- triclinic Fe$_{2}$(NH$_{3}$)$_{10}$OCl$_{4}$·8NH$_{3}$ [#2]: r²SCAN+U+rVV10 hole mass (at 2° from [110]) 35 m_e
- orthorhombic Cs$_{3}$OsH$_{7}$ [#42]: r2SCAN hole mass (along b) 9.9 m_e, hole mass (along a) 15 m_e, hole mass (along c) 17 m_e